{"compound": "θ-Al2O3", "space_group": "C2/m", "system": "Hf on Al's site next to Si on Al's site, charge +1, spin 1/2, on the Al site with 4 O at a mean 1.77 Å and the Al site with 6 O at a mean 1.93 Å, about Cs symmetry, nucleus: Al with 6 O at 1.84 to 2.01 Å, 4.38 Å from the atom with the most spin", "method": "hybrid DFT (HSE06)", "remark": "this charge is never the stable one; the isotropic part lacks core polarization", "a_iso(²⁷Al) [MHz]": 32.4, "b(²⁷Al) = (A∥ − A_iso)/2 [MHz]": 1.45}
{"compound": "titanium monosilicide", "space_group": "No. 62", "system": "Mg diffusing by the vacancy mechanism, on Si's site, paired with a vacancy of Si, axes b < c < a", "method": "optB86b-vdW on r2SCAN geometries", "remark": "not checked against measurements; an upper bound; activation energies built on it missed their lab check", "migration barrier Em (∥ [010]) [eV]": 2.80, "upper limit on the migration energy for diffusion in all three dimensions [eV]": 2.94, "peak energy of the highest impurity–vacancy exchange step, measured from the most strongly bound impurity–vacancy pair [eV]": 2.15}
{"compound": "cubic diamond (carbon)", "system": "pair made of a substitutional Mg atom and a substitutional O atom (Mg(C)–O(C)), charge +1, spin 3/2, about Cs symmetry", "method": "r2SCAN on HSE06 geometries", "remark": "the ground state is unsure", "sum of C atomic spin populations [electrons]": 2.77, "sum of Mg atomic spin populations [electrons]": 0.12, "sum of O atomic spin populations [electrons]": 0.10}
{"compound": "zinc-blende indium phosphide", "system": "P self-interstitial (P(i)), net spin 0 μB at charge +1 and 1 μB at charge 0", "method": "hybrid DFT (HSE06)", "remark": "one vibration describes it poorly; from an extrapolated curve; such values missed their lab check", "electron–phonon coupling strength (Huang–Rhys factor) in charge state 0, from the geometry of charge state +1": 76}
{"compound": "clean Mo(110) surface", "system": "C atom (bonded to 3 H and N; one of 6 alike) of intact adsorbed HfCp(NMe2)3, coverage 0.89 per nm²", "method": "r2SCAN on r2SCAN+rVV10 geometries", "remark": "partly dissociated, with a bond stretched by over 18%; the hole is probably overscreened in this small cell; a charge-transfer final state, so the main line may lie higher", "core-hole-induced increase in the adsorbate's Bader electron count (overestimates CT)": 0.72}
{"compound": "HfO2:Al,Mo (6.25 and 3.12 cat%, respectively) in the monoclinic P21/c phase", "system": "stress-free, one quasi-random Hf29Al2MoO64 cell", "method": "hybrid DFT (HSE06)", "remark": "not checked against measurements", "ε∞ (mean)": 4.30}
{"compound": "SiN:H (Si-rich, amorphous, H content 13 at.%, model Si52N56H16)", "system": "reaction Si-Si + HCl → Si-Cl + H-Si of one molecule with one Si-Si bond, lowest found in a search over such bonds", "method": "r2SCAN on r2SCAN+rVV10 geometries", "remark": "barely checked against measurements; the glass is a bond-switching model; probably about 0.2 eV too low, to judge by coupled cluster on molecules; the molecule may have easier ways to react; the attacked bond doesn't fully break; a higher saddle may lie on the way", "ΔE‡ (relative to the separated gas molecule and glass) [eV]": 1.12}
{"compound": "In-Ga-Zn oxide (amorphous, 2:1:2 metal atomic ratio)", "system": "O atom (bonded to 1 In and 2 Ga; 3.43 Å from the defect) at an O vacancy (charge +2; the missing O was bonded to 2 In and 1 Ga; nearest metals Ga at 2.0 Å, In at 2.4 Å, In at 2.4 Å, Zn at 3.1 Å and Ga at 3.3 Å)", "method": "DFT (r2SCAN)", "remark": "not checked against measurements; a learned potential made the glass; without the cell's charged background, about 0.2 eV higher per unit of positive charge; with the core hole its sign may differ", "O 1s BE shift (initial state only) vs. mean O BE of the defect-free film [eV]": 0.59, "initial-state contribution to the O 1s binding energy shift, referenced to the same atom with no defect present [eV]": 0.52}